DFT results

Compound	Symmetry	Case	Functional	Density [g/cm³]	Mean distance to the nearest neighbour [Å]	Lattice constant a [Å]	Lattice constant b [Å]	Lattice constant c [Å]
Fe3PtPdNi7	Fmmm	Fmmm order with 100% unlike pairs	DFT-r2SCAN	10.37	2.516	7.207	7.229	21.63